First-principles data

Crystal, Space group, Case, Method, Result
FeP2O7, "C2, monoclinic", -, r2SCAN+U, density 3.31 g/cm³
MoN, Pm-3m, -, PBE, magnetic moment 0.00 μB per atom
LiGaTe2, "Pna21, orthorhombic", -, r2SCAN+D4, formation energy -0.72 eV per atom
HgPt2I6, P-1, -, HSE06, theoretical least direct gap 1.63 eV
Y2O2Se, "P-3m1, trigonal", -, HSE06, theoretical band gap 3.20 eV
RbSrCl3, "Pm-3m, cubic", -, r2SCAN0, formation energy -2.59 eV per atom
YbMg2B6, "P6/mmm, hexagonal", -, r2SCAN, volume 10.2 Å³ per atom
CeGdSc2O6, "Pmc21, orthorhombic", -, r2SCAN+U, theoretical least direct gap 1.71 eV
Ca2MnCrO6, P21/c, -, r2SCAN+U, formation energy -2.59 eV per atom
BaAl2O(BO3)2, "C2, monoclinic", treated as non-magnetic, r2SCAN, volume 15.8 Å³ per atom
B9C2N9, "P3m1, trigonal", -, r2SCAN, magnetic moment 0.00 μB per atom
PaNiAsN, P4/nmm, -, r2SCAN, formation energy -1.32 eV per atom